DFT results

| Compound | Symmetry | System | Method | Calculated band gap [eV] |
|---|---|---|---|---|
| Nb4Ru4C3N | I4mm, tetragonal | - | GAM | 0.0 |
| CaV2Ga4 | I4/mmm, tetragonal | - | DFT (PBEsol) | 0.0 |
| SrHOCl | P6_3mc, hexagonal | (11-20) surface plane, 8.2 Å thick | HISS | 6.5 |
| Sr3CaN2H2 | R-3m, rhombohedral | - | hybrid DFT (HSE06) | 2.1 |